Computed values

Task: estimate the PBEsol with a finer k-mesh on r2SCAN+rVV10 geometries result for (001)-oriented polar orthorhombic HfO<sub>2</sub> (space group Pca2_1) between short-circuited (111)-oriented gold electrodes (8 cation planes thick, fcc Au strained to fit the film, abrupt single-domain model, polarization counted from cubic fluorite) (remark: the same calculation in r2SCAN+rVV10 missed its lab check; an electrode reconstructed; includes any change in the interface's bonding).
Answer: switching-induced shift of the electron injection barrier (P away from minus toward the electrode) 0.00 eV

Q: What does scalar-relativistic Hartree-Fock give for an isolated neutral Kr–Cs atom pair (lowest electronic state found, relative to the separate atoms) (remark: not checked against measurements)?
A: The energy relative to the separated atoms at R = 0.7 Å is 1001.1 eV, the energy relative to the separated atoms at R = 0.8 Å is 614.9 eV, the energy relative to the separated atoms at R = 0.9 Å is 397.1 eV, the energy relative to the separated atoms at R = 1 Å is 269.6 eV, the energy relative to the separated atoms at R = 1.1 Å is 189.1 eV and the energy relative to the separated atoms at R = 1.2 Å is 135.1 eV.

Task: estimate the r2SCAN result for H trapped at a vacancy of W in WN (Pm-3m) (H next to 3 W, host N displaced off the lattice sites, including the vacancy's formation, H taken from H2 gas, removed W referred to the pure element) (remark: not checked against measurements).
Answer: dissolution energy neglecting zero-point vibrations 3.40 eV and solution energy E<sub>sol</sub> including zero-point energy 3.45 eV

Q: What does HSE06 give for Si on O's site in HfO2 (Pca21) (on the 4a site with 3 Hf + 1 O neighbours at a mean 2.21 Å, with the pure elements as reservoirs) (remark: an unsure finite-size correction; not checked against measurements)?
A: The formation energy (E<sub>F</sub> = E<sub>g</sub>/2) is 7.01 eV, the lowest-formation-energy charge state at midgap is 6 e and the energy of formation for net charge +6 with the electron chemical potential at the VBM is -11.21 eV.

Q: What does optB88-vdW//rev-vdW-DF2 give for the elementary step MoI* + H* → Mo* + HI* on Mo<sub>3</sub>Si(110) with Si termination (remark: this method puts whole depositions too far uphill)?
A: The energy of reaction with all species adsorbed separately is 1.71 eV.

Q: What does transition-state theory on rev-vdW-DF2//r2SCAN+rVV10 give for the reaction Ru(EtCp)(dmpd) → Ru(EtCp)* + dmpd* (Ru(EtCp)(dmpd) = (2,4-dimethylpentadienyl)(ethylcyclopentadienyl)ruthenium) at a full inhibitor layer of butanal (bound by butanal → C4H7O* + ½ H2; 5.6 per nm²), less one molecule per cell, on pristine (100) surface of TiN (1.78 nm² cell, gas at 10 Pa) (remark: not checked against measurements; from a constrained structure, not a true saddle; with estimated vibrations)?
A: The log10 k<sub>fwd</sub> (k<sub>fwd</sub> in s⁻¹, adsorbed reactant) at 250 °C is -42.7.

Q: What does PBEsol at r2SCAN's lattice give for the magnesium–carbon complex (MgZr–CO) in monoclinic zirconium oxide (P2<sub>1</sub>/c) (charge +4, at a 3-fold site of O, C1 symmetry, local vibrational mode: the highest of 3) (remark: its lab check passed, but had no case like this)?
A: The ω<sub>harm</sub> is 1591 1/cm.

Q: What does transition-state theory on rev-vdW-DF2//r2SCAN+rVV10 give for the reaction N-SiH2(NEt2)* + NH3 → N-SiH2(NH2)* + HNEt2 (co-reactant's ligand exchange; following N-H* + SiH2(NEt2)2 → N-SiH2(NEt2)* + HNEt2; the grafted Si is bonded to one NH of the surface) on β-Si<sub>3</sub>N<sub>4</sub>(0001) terminated with 6.0 NH<sub>2</sub> and 6.0 NH groups per nm² (1.50 nm² cell) (remark: r2SCAN+rVV10 missed its lab check on barriers)?
A: The log₁₀ of the first-order rate constant for reaction from the adsorbed state, in s⁻¹, at 300 °C is 1.3.

Q: What does ωB97M(2)//PBE0-D3(BJ) give for the gas-phase reaction Ti(CH3)Cl3 → Ti(CH3)Cl2 + Cl (remark: not checked against measurements)?
A: The reaction enthalpy Δ<sub>r</sub>H at T = 298 K is 413.4 kJ/mol.

Task: estimate the ωB97M-V//ωB97X-D3(BJ) result for gaseous HfI2 (name: hafnium diiodide) (remark: spin-contaminated).
Answer: ground-state spin multiplicity (2S + 1) 1

Q: What does HSE06 give for an O vacancy with added 2 H near the interface of amorphous Al2O3 on amorphous InGa3Zn2O8 (1.2 Å into the amorphous Al2O3 from interface 1) (remark: one site in one model; a nearby site is lower; a lower state of another sort isn't counted; includes a wider rearrangement of the stack; a lower structure may be missing; the passivant doesn't stay bonded at the defect; its depth differs with its charge; not checked against measurements)?
A: The E<sub>b</sub> relative to 2 free H atoms (positive if bound), E<sub>F</sub> at the VBM of a-InGa<sub>3</sub>Zn<sub>2</sub>O<sub>8</sub> is 10.37 eV and the total binding energy with respect to 2 isolated H atoms (positive = stable), Fermi level at the middle of the a-InGa<sub>3</sub>Zn<sub>2</sub>O<sub>8</sub> band gap is 7.51 eV.

Task: estimate the HSE06-D3(BJ)//r2SCAN+rVV10 result for the ligand transfer Cl* + HCOOH → HCOO* + HCl, which hands HCOO to a top Zn atom (originally bonded to 4 Cl) on δ-ZnCl<sub>2</sub> (100) slab (1.82 nm² cell) (remark: not checked against measurements).
Answer: E<sub>ads</sub> before reaction (negative = bound) -0.42 eV, energy change of reaction, separated reactants to products after desorption 0.33 eV, energy change from the separated reactants to the products as adsorbed, desorption not included 0.04 eV and ΔE<sub>des</sub> of the gaseous product 0.28 eV